At the an independent-particle absorption spectrum (r²SCAN, shifted to HSE06's gap) level, orthorhombic Cu1 H1 Nb2 S4 (space group Pmma, no. 51) (gap: HSE06, wavelength: 589, thickness: 30) shows a calculated height of the onset of absorption above the band gap of 0.37 eV, a refractive index at 589 nm of 3.68 and a birefringence at 589 nm of 0.868.

At the an independent-particle absorption spectrum (r²SCAN, shifted to HSE06's gap) level, cubic Cu12 O16 Si1 Ti4 (space group I23, no. 197) shows a calculated height of the onset of absorption above the band gap of 0.27 eV, a birefringence at 589 nm of 0.000 and a refractive index at 589 nm of 1.92.

At the an independent-particle absorption spectrum (r²SCAN+U, shifted to G0W0's gap) level, orthorhombic Ca1 Fe1 O4 Y1 (space group Cmc2_1, no. 36) (gap: G0W0, wavelength: 193, thickness: 500) shows a calculated height of the onset of absorption above the band gap of 0.22 eV, a refractive index at 193 nm of 2.26 and a birefringence at 193 nm of 0.420.

According to r2SCAN meta-GGA, tetragonal Al3 B2 Li5 Te10 (space group I-4, no. 82) (gap: own, wavelength: 532, thickness: 500) has a calculated height of the onset of absorption above the band gap of 0.37 eV, a calculated Kane energy of the transition across the least direct gap of 0.00 eV, a refractive index at 532 nm of 2.58 and a birefringence at 532 nm of 0.046.

At the an independent-particle absorption spectrum (r²SCAN, shifted to HSE06's gap) level, monoclinic Al1 As3 Te6 (space group Cm, no. 8) (gap: HSE06, wavelength: 2000, thickness: 500) shows a calculated height of the onset of absorption above the band gap of 0.40 eV, a refractive index at 2000 nm of 4.87 and a birefringence at 2000 nm of 1.238.

According to an independent-particle absorption spectrum (r²SCAN, shifted to HSE06's gap), orthorhombic gallium(II) selenide (space group Pnnm, no. 58) has a calculated height of the onset of absorption above the band gap of 0.47 eV, a birefringence at 589 nm of 1.272 and a refractive index at 589 nm of 3.88. Experiment gives GaSe (phase not stated) a size of the birefringence of 0.373 (single crystal, negative (ne < no)) and a refractive index of 2.75 (single crystal, at 1547 nm).

At the an independent-particle absorption spectrum (r²SCAN, shifted to HSE06's gap) level, monoclinic mercurous molybdate (space group P2/c, no. 13) shows a calculated height of the onset of absorption above the band gap of 0.52 eV, a birefringence at 589 nm of 0.434 and a refractive index at 589 nm of 2.24.

At the an independent-particle absorption spectrum (r²SCAN, shifted to HSE06+D3's gap) level, Na2SrMg2Ge2 (space group R-3m) shows a calculated height of the onset of absorption above the band gap of 0.74 eV.

At the an independent-particle absorption spectrum (r²SCAN, shifted to HSE06's gap) level, orthorhombic Ac1 Bi1 O4 (space group Cmc2_1, no. 36) shows a calculated height of the onset of absorption above the band gap of 0.10 eV.

At the r2SCAN meta-GGA level, monoclinic La2 O9 Ti3 (space group P2_1/m, no. 11) (gap: own, wavelength: 589, thickness: 500) shows a calculated height of the onset of absorption above the band gap of 0.25 eV, a calculated Kane energy of the transition across the least direct gap of 0.00 eV, a refractive index at 589 nm of 2.38 and a birefringence at 589 nm of 0.095.

At the an independent-particle absorption spectrum (r²SCAN+rVV10, shifted to HSE06's gap) level, monoclinic Mg1 P8 Te1 (space group P2_1/m, no. 11) shows a calculated height of the onset of absorption above the band gap of 0.01 eV, a birefringence at 589 nm of 0.380 and a refractive index at 589 nm of 3.15.

According to an independent-particle absorption spectrum (r²SCAN, shifted to HSE06's gap), LaBiO4 (space group C2/c) has a calculated height of the onset of absorption above the band gap of 0.16 eV.

According to an independent-particle absorption spectrum (r²SCAN, shifted to HSE06's gap), rhombohedral Lu1 O6 Sb3 (space group R-3, no. 148) (gap: HSE06, wavelength: 589, thickness: 500) has a calculated height of the onset of absorption above the band gap of 0.16 eV, a refractive index at 589 nm of 2.27 and a birefringence at 589 nm of 0.077.

According to an independent-particle absorption spectrum (r²SCAN+rVV10, shifted to HSE06's gap), rhombohedral indium monotelluride (space group R3m, no. 160) has a calculated height of the onset of absorption above the band gap of 0.25 eV, a birefringence at 589 nm of 0.078 and a refractive index at 589 nm of 3.48.

At the an independent-particle absorption spectrum (r²SCAN+rVV10, shifted to HSE06's gap) level, tetragonal Mg1 Pb4 S4 Se1 (space group I4/m, no. 87) (gap: HSE06, wavelength: 589, thickness: 500) shows a calculated height of the onset of absorption above the band gap of 0.12 eV, a refractive index at 589 nm of 4.11 and a birefringence at 589 nm of 0.084.

According to an independent-particle absorption spectrum (r²SCAN+rVV10, shifted to HSE06's gap), Ga8Sn3Te17 (space group P4) has a calculated height of the onset of absorption above the band gap of 0.11 eV.

According to an independent-particle absorption spectrum (r²SCAN, shifted to HSE06's gap), tetragonal Cr1 O6 Ta1 Ti1 (space group P4_2nm, no. 102) (gap: HSE06, wavelength: 193, thickness: 500) has a calculated height of the onset of absorption above the band gap of 0.23 eV, a refractive index at 193 nm of 2.41 and a birefringence at 193 nm of 0.218.

According to an independent-particle absorption spectrum (r²SCAN+rVV10, shifted to HSE06's gap), Mg3P8Te3 (space group P21/m) has a calculated height of the onset of absorption above the band gap of 0.02 eV, a birefringence at 589 nm of 0.362 and a refractive index at 589 nm of 2.72.

According to an independent-particle absorption spectrum (r²SCAN, shifted to G0W0's gap), orthorhombic gallium monoxide (space group Pbca, no. 61) (gap: G0W0, wavelength: 589, thickness: 500) has a calculated height of the onset of absorption above the band gap of 0.02 eV, a refractive index at 589 nm of 1.98 and a birefringence at 589 nm of 0.140.

According to an independent-particle absorption spectrum (r²SCAN+D4, shifted to HSE06's gap), trigonal ordered GaGeSe0.5S0.5 (space group P3m1, no. 156) has a calculated height of the onset of absorption above the band gap of 0.48 eV, a birefringence at 589 nm of 0.040 and a refractive index at 589 nm of 3.20.

At the an independent-particle absorption spectrum (r²SCAN+rVV10, shifted to G0W0's gap) level, monoclinic As4 Ga1 Li1 (space group P2_1/c, no. 14) (gap: G0W0, wavelength: 589, thickness: 30) shows a calculated height of the onset of absorption above the band gap of 0.42 eV, a refractive index at 589 nm of 3.58 and a birefringence at 589 nm of 0.171.

At the an independent-particle absorption spectrum (r²SCAN+U, shifted to HSE06's gap) level, monoclinic molybdenum(V) oxide (space group C2/c, no. 15) (gap: HSE06, wavelength: 193, thickness: 500) shows a calculated height of the onset of absorption above the band gap of 0.13 eV, a refractive index at 193 nm of 1.71 and a birefringence at 193 nm of 0.353.

At the an independent-particle absorption spectrum (r²SCAN, shifted to HSE06's gap) level, monoclinic Br4 F10 H4 Si3 Y4 (space group C2/m, no. 12) shows a calculated height of the onset of absorption above the band gap of 0.14 eV, a birefringence at 589 nm of 0.375 and a refractive index at 589 nm of 1.88.

At the r²SCAN+U level, CuFeO(PO4) (space group Pnma) (gap: own, wavelength: 589, thickness: 30) shows a calculated height of the onset of absorption above the band gap of 0.37 eV, a calculated Kane energy of the transition across the least direct gap of 0.00 eV, a refractive index at 589 nm of 2.49 and a birefringence at 589 nm of 0.250.